At the BLYP level, a (11-20)-oriented surface of K2Na2HgAs2 [R-3m, #166] (10.6 Å thick film) shows an electron affinity of 1.76 eV.